CF3CHO(ads) → CF3CO(ads) + H(ads) on the Rh(111) surface by r²SCAN+rVV10//rev-vdW-DF2 (remark: the same calculation in rev-vdW-DF2 missed its lab check; the slab's lower magnetic state isn't used) → reaction barrier measured from the adsorbed reactant 0.25 eV, E_TS relative to the gas-phase reactant -1.38 eV
hydroxylated (101) surface of α-cristobalite SiO2 with 4.9 single silanol groups nm⁻², etch step (*O)3Si(OH) + SF4(g) → (*O)3SiF + SF3(OH)(g) (SF4 replacing OH), 1.63 nm^2 surface supercell by RPBE//r²SCAN+rVV10 (remark: not checked against measurements) → binding energy of the reactant on the surface before reaction (negative if bound) 0.05 eV, ΔE_rxn (separated reactants → separated products) -0.61 eV, ΔE_rxn (separated reactants → separated products, most favourable site found) -0.68 eV, E(adsorbed products) − E(separated reactants) -0.15 eV, E_des of the gaseous product -0.47 eV
(10-14)-oriented CoCl2 surface, reaction Co* + Cl* + CH3OH(g) → Co(OCH3)* + HCl(g) at a top Co atom (originally bonded to 5 Cl), 1.49 nm^2 surface supercell by HSE06-D3(BJ)//r²SCAN+rVV10 (remark: not checked against measurements) → ligand-uptake reaction energy 0.54 eV
substitutional Si on the Ta site in amorphous Ta50Si20N30, avg. over sites by r2SCAN meta-GGA (remark: a learned potential made the glass) → q_Bader(Si) 0.80 e, Si Bader volume 12.5 Å3, Si magnetic moment 0.0 μB, separation of the silicon atom from its closest neighbor 1.82 Å
gas-phase ion-pair formation e⁻ + WF6(NMe3) → WF5(NMe3)⁺ + F⁻ + e⁻ by ωB97M-V//ωB97X-D3(BJ) (remark: not checked against measurements) → 0 K thermochemical threshold energy 8.26 eV
an isolated pair of neutral Cu and W atoms, lowest electronic state found, head-on collision, by centre-of-mass energy by scalar-relativistic PBE0 (remark: not checked against measurements) → closest-approach distance at 300 eV 0.860 Å, closest-approach distance at 1000 eV 0.650 Å, closest-approach distance at 3000 eV 0.4756 Å
interstitial O at the (211) twin boundary in C11b WSi2, one solute atom per 0.85 nm² by DFT (PBEsol) (remark: not checked against measurements) → Rice-Wang ΔW_sep per solute, most favorable free-surface site on either side of the fracture (< 0 embrittling) -3.27 eV
elementary step Ta(NH3)Br* → Ta(NH3)* + Br* on the N-terminated (10-11) surface of ε-phase TaN by optB88-vdW//rev-vdW-DF2 (remark: the same calculation in rev-vdW-DF2 missed its lab check) → reaction barrier measured from the adsorbed reactant 0.28 eV
amorphous Ga-Zn oxide (Ga:Zn = 2:1), Ga atom (bonded to 4 O; 3.65 Å from the defect) at an O vacancy holding one H (charge +1; as H on metal; the missing O was bonded to 2 Ga and 2 Zn; nearest metals Ga at 1.8 Å, Zn at 2.1 Å, Ga at 2.4 Å, Zn at 2.6 Å and Ga at 3.4 Å) by r2SCAN meta-GGA (remark: such values missed their lab check; a learned potential made the glass) → ⁷¹Ga quadrupolar coupling constant C_Q 17.4 MHz, quadrupole asymmetry parameter η 0.54
a-In–Ga–Zn–O with cation ratio In:Ga:Zn = 5:1:6, In atom (bonded to 5 O at 2.09 to 2.48 Å), pristine, quenched model 4 by LAK on r²SCAN geometries (remark: such values missed their lab check, which had only other elements; a learned potential made the glass) → ¹¹⁵In C_Q 195 MHz
gas-phase abstraction Ir(EtCp)(cod) + OH → Ir(cyclo[C(CHCH3)CHCHCHCH])(cod) + H2O, cod: 1,5-cyclooctadiene by ωB97X-D3(BJ) → 298 K reaction entropy at 1 bar 17.2 J/(mol K), ΔZPE of reaction -4.3 kJ/mol
Ge(100)-(2×1):H with one H per dimer atom, reaction Ge-H* + BCl3 → Ge-Cl* + BHCl2, surface cell area 1.28 nm², p = 10 Pa by transition-state theory on HSE06-D3(BJ)//r²SCAN+rVV10 (remark: r2SCAN+rVV10 missed its lab check on sticking probabilities) → log10 of net reaction events per site per second at 150 °C, disregarding competing reactions -1.1, log10 of net reaction events per site per second at 250 °C, disregarding competing reactions -0.8, log10 of net reaction events per site per second at 350 °C, disregarding competing reactions -0.6, log10 of net reaction events per site per second at 450 °C, disregarding competing reactions -0.4
GaN with 8.33% cation-site Sc doping in the layered-hexagonal (h-BN-type) phase, layers held planar, stress-free, Ga44Sc4N48 SQS supercell, one configuration by DFT (PBEsol) (remark: not checked against measurements) → ΔE vs. wurtzite (B4) 389.2 meV per formula unit
CH3CH on Si-terminated HfSi(210) (b < c < a setting) by rev-vdW-DF2 → nearest surface Si distance from adsorbate C 1.91 Å, nearest surface Hf distance from adsorbate C 2.33 Å, nearest surface Hf distance from adsorbate H 2.17 Å, longest carbon-hydrogen bond length in the adsorbate 1.14 Å, C–C bond length in the adsorbate 1.52 Å
CH2CHCCH(ads) → CHCHCCH(ads) + H(ads) on the Ir(211) surface by r²SCAN+rVV10//rev-vdW-DF2 (remark: the same calculation in rev-vdW-DF2 missed its lab check) → reaction barrier measured from the adsorbed reactant 0.63 eV, E_TS relative to the gas-phase reactant -4.18 eV
V (space group Im-3m), O trapped at a vacancy, vacancies in equilibrium, under 1 bar each of H2O and H2, if no compound forms by r2SCAN meta-GGA (remark: not checked against measurements; run without spin, though r2SCAN would give the crystal moments; beyond the dilute limit, so only a formal value) → log10 of the oxygen solubility (atoms per host atom) at 100 °C 2.0, log10 of the oxygen solubility (atoms per host atom) at 400 °C 0.5, log10 of the oxygen solubility (atoms per host atom) at 800 °C -0.1